- surface reaction PH2_ads → PH_ads + H_ads on NiSi(111), Ni/Si termination: rev-vdW-DF2 (remark: the surface itself rearranges) TS P···H distance (bond cleavage) 1.60 Å, rigid-slab imaginary frequency at the first-order saddle point, given as a positive number 165 cm⁻¹, total net Bader charge of the adsorbed species in the TS geometry -0.55 e, ZPE(TS) − ZPE(reactant state) -0.09 eV